## PdSe (001) grown on GaAs (100), lattice match 2
r²SCAN+rVV10 with HSE06 band edges results
valence-band offset (PdSe minus GaAs): -0.566 eV
conduction-band offset (PdSe minus GaAs): -0.963 eV